Li2FeNiO4 (No. 119)
functional: PBEsol
largest local spin magnetic moment μ_spin: 2.782 Bohr magnetons